DFT results

r²SCAN gives SrCa₃Ni (Pm3̄m) an interband ε2 (3 eV) of 2.9 and an interband ε2 (5 eV) of 1.4.